DFT results

Within r²SCAN+U, F₅Ni₃O (P2₁) is found to have an O-site Vzz of 16.9 ×10²¹ V/m², an O-site field-gradient asymmetry parameter of 0.14, an O NQCC (absolute value) of 10.5 MHz and a highest NQR transition frequency for O of 3.13 MHz.